DFT results

crystal & space group & method & formation enthalpy [eV atom⁻¹] \\
\hline
Ag₃TeS₄ & #121 & r²SCAN+rVV10 & 0.06 \\
MnTl₂SnPo₄ & #121 & r²SCAN+rVV10 & -0.24 \\
YCo₂Sb₂ & #139 & DFT-r2SCAN & -0.36 \\
Ag₃ZnIn₂ & #15 & DFT-r2SCAN & -0.01 \\
Zr₄Nb₂In₃C₃ & #15 & DFT-r2SCAN & -0.74 \\
K₂PbCuCl₆ & #14 & r²SCAN+U+rVV10 & -1.51 \\
C₁₅H₁₂ClNO₅ & #2 & r²SCAN+rVV10 & -0.23 \\
Sr2CaAu2 & P4/mbm & DFT-r2SCAN & -0.70 \\
HfZr₂Fe₉ & #166 & DFT-r2SCAN & -0.13 \\
CrAu₈Ga₂ & #12 & DFT-r2SCAN & -0.07 \\
Gd₂SiBr₂ & #164 & r²SCAN+rVV10 & -1.54 \\
Ba₆Mn₅O₁₅ & #155 & r²SCAN+U & -2.59 \\
C₁₀H₁₆BrN₃ & #9 & r²SCAN+rVV10 & -0.18 \\
CaGeIrO₆ & #163 & DFT-r2SCAN & -1.72 \\
Y3Au7Si4 & C2/m & DFT-r2SCAN & -0.63 \\
U₂TiSe₆ & #12 & r²SCAN+rVV10 & -1.35 \\
Y₂Mn₅Co₁₂ & #166 & DFT-r2SCAN & -0.05 \\
C26H28N6 & P-1 & r²SCAN+rVV10 & -0.01 \\
Ba₂Cu₇(AsO₄)₆ & #2 & r²SCAN+U & -1.51 \\
Hf2TaBi & P4/mmm & DFT-r2SCAN & -0.09 \\
MgAg₂Ga₃ & #65 & DFT-r2SCAN & 0.02 \\
ZrNiAl4 & Cmcm & DFT-r2SCAN & -0.52 \\
Cu₂GaTeS₂ & #9 & DFT-r2SCAN & -0.44 \\
Sc2H4S & R-3m & DFT-r2SCAN & -1.01 \\
Li₂ReH₉ & #8 & DFT-r2SCAN & -0.25 \\
C₁₄H₁₆CdN₂O₆ & #14 & r²SCAN+rVV10 & -0.41 \\
Zr10AlSnSb4 & I422 & DFT-r2SCAN & -0.76 \\
AuIBr & #2 & r²SCAN+rVV10 & -0.08 \\
RhGa₄Al & #140 & DFT-r2SCAN & -0.36 \\
ReBr2Cl3 & P-1 & r²SCAN+rVV10 & -0.66 \\
MnTa₃Se₈ & #44 & r²SCAN+rVV10 & -0.83 \\
Y2Ag2Zn3 & C2/m & DFT-r2SCAN & -0.32 \\